Calculated properties

pristine (001) facet of m-ZrO2, surface Zr atom (bonded to 5 O; 0.9 Å below the surface's top heavy atom; one of 4 alike)
functional: HSE06 ΔSCF on r²SCAN+rVV10 geometries
remark: its lab check passed, but had no case like this; the surface is metastable, as it has a lower form; its calibration, in a metal, may not carry over; less sure for a transition metal in a compound
EB(Zr 3d5/2) (E_vac = 0, calibrated to one experimental line): 187.25 eV